[HISS] an O vacancy with added 2 F near the interface of monoclinic HfO2(001) on amorphous SiO2, 5.9 Å into the monoclinic HfO2 from interface 1 (remark: one site in one model; involves a charge at which the stack's own anions bond to each other; its depth differs with its charge; the same calculation in HSE06 missed its lab check): transition level above valence band of monoclinic HfO2 (+2/+1) = 1.67 eV
[HSE06-D3(BJ)//r2SCAN+rVV10] hydroxylated wurtzite ZnO (0001) bearing 5.6 bridging OH/nm², reaction O-H* + InCl3 → O-InCl2* + HCl (first ligand exchange), slab area 1.08 nm² per cell (remark: not checked against measurements; includes a rearrangement of the surface; the polar slab has an unscreened field): adsorption energy before reaction (negative if bound) = -3.15 eV